First-principles data

We ran HSE06 on r2SCAN geometries on Se-doped In2O3 (Ia-3, 6.25% of In sites substituted, 1.9×10²¹ cm⁻³) (ordered array of neutral impurities, 6 nearest-neighbor O, pure host's r2SCAN lattice, local symmetry 1, spin-orbit coupling neglected) (remark: not checked against measurements; another form is close in energy, and other methods may prefer it) and found that its calculated average second-lowest impurity-band energy in the gap above the valence-band edge is 0.65 eV, its calculated second-lowest gap impurity band minimum relative to the VBM is 0.40 eV, its calculated upper edge of the second-lowest in-gap impurity band relative to the VBM is 0.69 eV, its filling fraction of the second-lowest in-gap impurity band is 100 %, its on-site Se contribution to the second-lowest impurity band in the forbidden gap is 18 % and its Se-neighbor fraction of the second-lowest IB in the gap is 64 %.
We ran HSE06 on r2SCAN geometries on hexagonal GaN (P63mc) with Sb substituting for 2.78% of the N atoms (1.2×10²¹ cm⁻³) (periodically repeated neutral dopants, lattice constants fixed at the undoped r2SCAN values, no SOC) (remark: not checked against measurements) and found that its calculated average second-lowest impurity-band energy in the gap above the valence-band edge is 1.00 eV, its calculated second-lowest gap impurity band minimum relative to the VBM is 0.85 eV, its calculated upper edge of the second-lowest in-gap impurity band relative to the VBM is 1.44 eV, its filling fraction of the second-lowest in-gap impurity band is 100 %, its on-site Sb contribution to the second-lowest impurity band in the forbidden gap is 39 % and its Sb-neighbor fraction of the second-lowest IB in the gap is 17 %.
When 4H-SiC (P63mc) with Mg on 2.78% of the C sites (1.3×10²¹ cm⁻³) (periodic array of neutral dopants, site beside 4 Si (quasi-cubic), at the undoped r2SCAN lattice, site symmetry 1, no spin-orbit coupling) is calculated with HSE06 on r2SCAN geometries (remark: not checked against measurements; another form is close in energy, and other methods may prefer it), the calculated average second-lowest impurity-band energy in the gap above the valence-band edge is 2.01 eV, the calculated second-lowest gap impurity band minimum relative to the VBM is 1.93 eV, the calculated upper edge of the second-lowest in-gap impurity band relative to the VBM is 2.13 eV, the filling fraction of the second-lowest in-gap impurity band is 100 %, the on-site Mg contribution to the second-lowest impurity band in the forbidden gap is 3 % and the Mg-neighbor fraction of the second-lowest IB in the gap is 35 %.